Within r2SCAN, B3N2P (Imm2) (-1.6% uniaxial strain along [100]) is found to have an a of 2.743 Å, a b lattice parameter of 8.425 Å, a cell length c of 3.960 Å, a ρ of 3.317 g/cc, a mean nearest-neighbor separation of 1.645 Å and a shortest N–neighbor distance in the first coordination shell of 1.601 Å. Within LDA, Tl5Bi3 (I4/mcm, No. 140) is found to have an a of 8.193 Å, a cell length c of 13.89 Å, a ρ of 11.75 g/cc, a mean nearest-neighbor separation of 3.238 Å, a shortest Tl–neighbor distance in the first coordination shell of 3.174 Å and a first-shell Tl bond distance (max.) of 3.866 Å. MgMn6Ga3As3 (P-6m2, No. 187) (+1.6% biaxial strain in the (0001) plane) was studied in PBE, where its a equals 5.213 Å, its cell length c equals 8.244 Å, its ρ equals 6.742 g/cc, its mean nearest-neighbor separation equals 2.570 Å, its shortest Mn–neighbor distance in the first coordination shell equals 2.533 Å and its first-shell Mn bond distance (max.) equals 2.682 Å. YSc2AlN4 (I-4m2) (+0.75% biaxial strain in the (001) plane) was studied in PBEsol, where its a equals 4.578 Å, its cell length c equals 8.866 Å, its ρ equals 4.680 g/cc, its mean nearest-neighbor separation equals 2.172 Å, its shortest Sc–neighbor distance in the first coordination shell equals 2.145 Å and its first-shell Sc bond distance (max.) equals 2.313 Å.